Calculated properties

When the aqueous cleavage of the Si-O bond of Si(OH)3-OH by H2O2 (keeping its O-O bond) (3 further explicit waters, etchant at 1 mol/L, associative path) is calculated with LC-ωPBE-D3(BJ)/SMD//B3LYP-D4 (remark: this method missed its lab check), the Δ‡G at 25 °C (greatest increase from the reactants or any preceding local minimum) is 78.3 kJ/mol and the decadic logarithm of the Eyring–Polanyi rate per bond in s⁻¹ at 25 °C with etchant at 1 mol dm⁻³ is -0.9.
When OH⁻-induced Si–O scission of Si(NHSiH$_3$)$_2$(OH)-OSiH$_3$ (SiON cluster model) in water (3 further explicit waters, etchant at 1 mol/L, associative path) is calculated with ωB97M-V/SMD//B3LYP-D4 (remark: this method missed its lab check), the Δ‡G at 25 °C (greatest increase from the reactants or any preceding local minimum) is 38.9 kJ/mol, the decadic logarithm of the Eyring–Polanyi rate per bond in s⁻¹ at 25 °C with etchant at 1 mol dm⁻³ is 6.0 and the Eyring log(k$_2$/M⁻¹ s⁻¹) per bond at 25 °C and infinite dilution is 6.1.
We ran DLPNO-CCSD(T)/CBS//B3LYP-D4 plus ωB97M-V/SMD solvation on aqueous-phase scission of the germanium–silicon bond in GeH$_2$(OH)-SiH$_3$ (a molecular model for SiGe) by the HF$_2$⁻ ion (3 further explicit waters, etchant at 1 mol/L, direct path with no adduct) (remark: this method missed its lab check; ωB97M-V's barriers for Ge and SiGe are far above those from measured etch rates) and found that its Δ‡G at 25 °C (greatest increase from the reactants or any preceding local minimum) is 160.2 kJ/mol and its decadic logarithm of the Eyring–Polanyi rate per bond in s⁻¹ at 25 °C with etchant at 1 mol dm⁻³ is -15.3.
We ran PBE0-D3(BJ)/SMD//B3LYP-D4 on the scission of the Si-N bond of Si(OH)$_3$-NHSiF$_3$ (a Si3N4 model cluster) by OH⁻ in aqueous solution (3 further explicit waters, etchant at 1 mol/L, associative path) (remark: this method missed its lab check; a lower path may exist; ωB97M-V's Si-N barriers are far below those from measured etch rates) and found that its Δ‡G at 25 °C (greatest increase from the reactants or any preceding local minimum) is 88.4 kJ/mol and its decadic logarithm of the Eyring–Polanyi rate per bond in s⁻¹ at 25 °C with etchant at 1 mol dm⁻³ is -2.7.
When the reaction of the F⁻ anion with the silicon nitride model compound Si(OH)$_3$-NH$_2$ to break the Si–N bond under aqueous conditions (3 further explicit waters, etchant at 1 mol/L, an alternative to the lowest path found, associative path) is calculated with ωB97M-V/SMD//B3LYP-D4 (remark: this method missed its lab check; ωB97M-V's Si-N barriers are far below those from measured etch rates), the Δ‡G at 25 °C (greatest increase from the reactants or any preceding local minimum) is 61.5 kJ/mol.
When the aqueous cleavage of the Si-O bond of SiF3-OSi(NH2)3 (a cluster model of silicon oxynitride) by OH⁻ (3 further explicit waters, etchant at 1 mol/L, associative path) is calculated with PBE0-D3(BJ)/SMD//B3LYP-D4 (remark: this method missed its lab check), the Δ‡G at 25 °C (greatest increase from the reactants or any preceding local minimum) is 62.8 kJ/mol and the decadic logarithm of the Eyring–Polanyi rate per bond in s⁻¹ at 25 °C with etchant at 1 mol dm⁻³ is 1.8.
We ran r2SCAN-D4/SMD//B3LYP-D4 on the aqueous cleavage of the Si-Br bond of Si(SiH3)3-Br (a cluster model of silicon after a halogen's etch) by water (3 further explicit waters, in pure water, associative path) (remark: this method missed its lab check; rough, as its top isn't a saddle) and found that its Δ‡G at 25 °C (greatest increase from the reactants or any preceding local minimum) is 25.9 kJ/mol and its log10(k$_{Eyring}$/s⁻¹) per bond at 25 °C in pure water is 8.3.
We ran LC-ωPBE-D3(BJ)/SMD//B3LYP-D4 on the aqueous cleavage of the Si-O bond of Si(OH)3-OH by two HF (3 further explicit waters, etchant at 1 mol/L, its parts already together, associative path) (remark: this method missed its lab check) and found that its Δ‡G at 25 °C (greatest increase from the reactants or any preceding local minimum) is 60.2 kJ/mol and its log10 k (Eyring, per bond, k in s⁻¹, 25 °C, 1 M preassociated etchant) is 2.2.
We ran ωB97M-V/C-PCM//B3LYP-D4 on the aqueous cleavage of the Sn-O bond of Sn(OH)3-OGa(OH)2(H2O) (a cluster model of an oxide of In, Ga, Zn or Sn, such as IGZO or ITO) by HF (3 further explicit waters, etchant at 1 mol/L, a path on which the metal first binds the new group) (remark: this method missed its lab check; the metal has fewer neighbors than in many solids, so may react far more easily than its film; the metal may hold too few waters; ωB97M-V's barriers on metals are below measured ones; forms with a further bridge, which can be much lower, were left out) and found that its Δ‡G at 25 °C (greatest increase from the reactants or any preceding local minimum) is 55.6 kJ/mol and its decadic logarithm of the Eyring–Polanyi rate per bond in s⁻¹ at 25 °C with etchant at 1 mol dm⁻³ is 3.1.
We ran ωB97M-V/SMD//B3LYP-D4 on the aqueous cleavage of the Si-O bond of Si(NH2)3-OSiH3 (a cluster model of silicon oxynitride) by water (3 further explicit waters, in pure water, a second alternative to the lowest path found, associative path) (remark: this method missed its lab check) and found that its Δ‡G at 25 °C (greatest increase from the reactants or any preceding local minimum) is 82.8 kJ/mol.
When Si–H bond scission by HF(aq) in the Si(GeH$_3$)F$_2$–H cluster model of SiGe (3 further explicit waters, etchant at 1 mol/L, associative path) is calculated with ωB97M-V/SMD//B3LYP-D4 (remark: this method missed its lab check), the Δ‡G at 25 °C (greatest increase from the reactants or any preceding local minimum) is 56.1 kJ/mol, the decadic logarithm of the Eyring–Polanyi rate per bond in s⁻¹ at 25 °C with etchant at 1 mol dm⁻³ is 3.0 and the Eyring log(k$_2$/M⁻¹ s⁻¹) per bond at 25 °C and infinite dilution is 3.0.
We ran ωB97M-V/C-PCM//B3LYP-D4 on the aqueous cleavage of the Si-O bond of SiF3-OSO2OH (a cluster model of SiO2 in sulfuric acid) by water (3 further explicit waters, in pure water, associative path) (remark: this method missed its lab check) and found that its Δ‡G at 25 °C (greatest increase from the reactants or any preceding local minimum) is 25.7 kJ/mol and its log10(k$_{Eyring}$/s⁻¹) per bond at 25 °C in pure water is 8.3.